CuAu-type GaInAs2, H_i–V_In pair, In and Ga in alternate (001) planes (the real alloy is mostly random), charge -1, Cs symmetry by PBEsol at r2SCAN's lattice -> length of the H–As bond at the defect center in a supercell of 64 lattice sites with single-k-point sampling 1.552 Å